When an N atom (bonded to N and O, and to Ni of the surface) of intact adsorbed N2O on bare NiAl(110) surface (adsorbed at a surface density of 1.08 × 10¹⁴ per cm²) is calculated with r2SCAN ΔSCF on r2SCAN+rVV10 geometries (remark: not checked against measurements; at best metastable, as a reacted form is lower), the core-level N 1s binding-energy shift (relative to N bonded to N and O in gaseous N2O, after adding the adsorbate-free surface's work function) is -8.25 eV, the initial-state part of the N 1s shift (relative to N bonded to N and O in gaseous N2O, after adding the adsorbate-free surface's work function) is -2.77 eV and the final-state (screening) part of the N 1s shift (relative to N bonded to N and O in gaseous N2O, after adding the adsorbate-free surface's work function) is -5.48 eV. When a-In-Ga-O (In:Ga = 1:1) containing an O_i defect (at a site where it rests at charge 0 as a peroxide ion, with O bonded to Ga at 1.97 Å, In at 2.23 Å, In at 2.53 Å, and O bonded to Ga at 1.85 Å, In at 2.34 Å, Fermi level at the conduction band minimum, against ½O2) is calculated with DFT-r2SCAN (remark: a learned potential made the glass; not checked against measurements, and a related check on crystals missed; one site in one model), the defect formation energy, q = 0 is 0.97 eV and the defect formation energy, q = -2 is -1.20 eV. We ran RPBE on r2SCAN geometries on Ag on C's site in Ti2AlC (P63/mmc) (remark: not checked against measurements) and found that its defect formation energy of dissolved Ag, carbon chemical potential from diamond, Ag from its bulk is 4.28 eV. We ran r2SCAN+rVV10 on HCl/Ge(100)-(2×1)-Cl (one Cl bonded to each dimer atom) (molecular adsorption, coverage 0.78 nm⁻²) and found that its adsorbate net charge from Bader analysis is 0.00 e and its vacuum-level change caused by the adsorbate is 0.24 eV. When wurtzite AlN with Mg on 2.08% of the cation sites and O on 2.08% of the anion sites (stress-free, one quasi-random Al47MgN47O cell, single domain) is calculated with r2SCAN+rVV10 (remark: this method missed its lab check), the piezoelectric charge coefficient (d33) is 5.3 pm/V, the piezoelectric charge coefficient (d31) is -2.2 pm/V, the piezoelectric charge coefficient (d15) is -2.7 pm/V and the piezoelectric strain coefficient d33,f of a laterally clamped film, along c is 4.09 pm/V. When the reaction Zn(CF3COO)* + F* + CF3COOH(g) → Zn(CF3COO)2* + HF(g) at a top Zn atom (originally bonded to 4 F and 1 O) on fluorine-passivated wurtzite ZnO(10-10) with 11.9 fluorine atoms per nm² (1.34 nm² surface cell) is calculated with ωB97M-V//r2SCAN+rVV10 (remark: not checked against measurements; the surface is metastable, as it has a lower form), the ΔE of ligand uptake is -1.04 eV. We ran ωB97X-D3(BJ) on the gas-phase reaction CoCp(CO)2 + SiH(NH2)3 → CoH(CO)2 + Si(NH2)3(cyclo[CHCHCHCHCH]) (second reactant: a molecular model of a hydride on nitride; surface modeled: silicon nitride) and found that its new Co–H bond length in the first product is 1.58 Å, its Mayer bond index for the Co-H bond formed in the first product is 0.88, its charge on Co in the first product from Hirshfeld population analysis is 0.10 e, its d(Si–C) of the new bond in the second product is 1.91 Å, its MBO of the newly formed Si–C bond in product 2 is 0.92 and its Si Hirshfeld charge (product 2) is 0.45 e. We ran rev-vdW-DF2 on r2SCAN+rVV10 geometries on one triplet O2 molecule in porous low-k organosilicate glass (SiCOH) with two methyl groups per three Si atoms (simulated as Si27C18O45H54) (bottleneck geometry for a single cell: centre to nearest atom of the empty glass 2.79 Å, shortest guest–glass separation O···H 2.81 Å) (remark: not checked against measurements; the glass is a bond-switching model; the search can miss sites where the gas takes an electron or reacts; the top is approximate, as no saddle converged) and found that its activation energy for permeation, from the gas phase to the top of the easiest path through the glass is -0.13 eV and its overall diffusion barrier along the optimal minimum-energy path (MEP) through the glass, referenced to the lowest-energy site is 0.07 eV.